DFT (PBEsol) gives KRuO3 [#148] (+4.5% biaxial strain in the (0001) plane) (remark: doubtful: the average over energy may be far from the value at the Fermi level itself, and can even change the other way) a DOS within ~0.2 eV of E_F of 0.531 states/eV per atom.
DFT (PBEsol) predicts that CaCu3O4 [#65] (-0.5% uniaxial strain along [010]) (remark: doubtful) has a mean atomic volume of 11.9 A^3/atom.
HSE06 hybrid DFT predicts that Hf5C4O [#166] has a DOS within ~0.2 eV of E_F of 0.233 states/eV per atom.
r2SCAN+rVV10 gives V12Cu3Ni [#139] (on the lattice of Ti12Cu3Ni) a DOS within ~0.4 eV of E_F of 1.561 states/eV per atom.
HLE17 gives HfVO4 [#129] a net magnetic moment μ of 0.17 Bohr magnetons per atom.
MACE-MPA-0 (machine-learned potential) predicts that ordered Zr0.5Ti2.5S4 [#65] has a bulk modulus of 68 GPa.
rev-vdW-DF2 gives tellurium tetraiodide (TeI4) [#141] (+2.4% biaxial strain in the (001) plane) a mean atomic volume of 43.0 A^3/atom.
r2SCAN meta-GGA predicts that InAlO3 [#161] (-3% biaxial strain in the (10-10) plane) has a lattice parameter c of 12.93 Å, a D_calc of 6.447 g/cm³, an average nearest-neighbor distance of 1.903 Å, a shortest In nearest-neighbour distance of 2.066 Å, a longest In bond length in the first coordination shell of 2.331 Å and an out-of-plane strain ε_⊥ for the (10-10) orientation of 2.139 %.
DFT (PBEsol) gives HfZrCuNiSn4 [#25] (on the lattice of HfZrCuAgSn4) a DOS within ~0.2 eV of E_F of 0.617 states/eV per atom.
SevenNet-l3i5 (machine-learned potential) gives VMo2C2 [#166] a formation enthalpy of -0.31 eV/atom.
EAM (force field) gives Fe2CoNi [#187] a lowest zone-center optical phonon frequency (negative if imaginary) of 80.67 1/cm.
MVS predicts that ZnAl4Sb4S [R3m] has an orientationally averaged effective hole mass (harmonic average) of 0.297 mₑ.
HSE06 hybrid DFT gives Mn3SnN [Cmcm] (remark: doubtful: it relaxed to a cell whose proportions differ from the given one's by over 8%) a mean atomic volume of 16.3 A^3/atom.
DFT (PBEsol) gives Ba2SrRuS6 [I4/m] (at 3 GPa) a mean atomic volume of 23.0 A^3/atom.
PET-OMat-S (machine-learned potential) predicts that CoPt2Ni9 [P-3m1] (+0.5% biaxial strain in the (0001) plane) has a total energy per atom referenced to zero strain of 0.707 meV per atom and a ⟨σ_∥⟩ (tension positive) of 1.941 GPa.
rev-vdW-DF2 gives GeBiS [#12] a DOS within ~0.2 eV of E_F of 0.182 states/eV per atom.
WC gives ordered Ta0.5Nb0.5N [#44] (-1% biaxial strain in the (001) plane) (remark: doubtful) an orientationally averaged effective hole mass (harmonic average) of 0.787 mₑ.
GW (G0W0@r2SCAN) gives La2PbI2 [#166] (-0.5% biaxial strain in the (001) plane) a computed band gap of 0.55 eV.
PET-MAD-S 1.6 (machine-learned potential) gives InYS2 [#67] a bulk modulus of 48 GPa.
PET-OMat-S (machine-learned potential) predicts that Ti2Fe2Rh2InAl [#115] has a lowest zone-center optical phonon frequency (negative if imaginary) of 132.5 1/cm.
r2SCAN meta-GGA gives Ag6In2BiSb [#187] a DOS within ~0.2 eV of E_F of 0.365 states/eV per atom.
r2SCAN meta-GGA predicts that MgRuCo2C [#123] has a DOS within ~0.2 eV of E_F of 0.587 states/eV per atom, a spin polarization near E_F of -76.57 %, a Voigt–Reuss–Hill shear modulus of 63.17 GPa, a Young's modulus (Voigt–Reuss–Hill average) of 164.8 GPa, a C11 of 233.6 GPa and a C12 of 105.9 GPa.
r2SCAN+rVV10 gives V3Fe2 [#12] a DOS within ~0.4 eV of E_F of 1.064 states/eV per atom.
r2SCAN meta-GGA gives open-framework silicon (Si24) (+1.12% shear strain between [010] and [100]) a computed band gap of 0.70 eV. In experiments on unstrained Si (Si24, orthorhombic, Cmcm), the band gap is 1.3 eV (direct, approximate value).